Simulation summary

amorphous Ge0.36Te0.27Se0.37 | r2SCAN+rVV10 (remark: a learned potential made the glass) | mass density: 4.760 g/cm³ | Young's modulus (Y): 19.706 GPa | mean coordination: 2.743 | mean bond length: 2.501 Å | formation energy: -0.088 eV/atom